Calculated properties

Formula  System  Theory  d_min(Bi-Bi) in the cluster [Å]  Closest contact with a surface Ni atom [Å]  net atomic charge summed over the cluster, Bader method [e]  sum of the Hirshfeld spin moments of the cluster atoms [Bohr magnetons]  Energy to detach the cluster from the support with its shape held frozen (positive if bound) [eV]
bismuth cluster (n = 4) on a bare NiAl(110) substrate  minimum-energy piled-up or vertical arrangement  r2SCAN+rVV10  3.02  2.60  -0.13  0.0  5.21